AlGa7B16 in P6/mmm was studied in OFR2 (remark: doubtful: it includes the strain energy of another functional's geometry), where its energy relative to the composition-weighted average of AlB2 and GaB2 in their P6/mmm forms equals 5.510 meV per atom.